Cs4SeSO6 (P3m1) / DFT-HSE06 / energy of mixing from Cs2SO3 and Cs2SeO3 in the P-3m1 structure: 1.116 meV/atom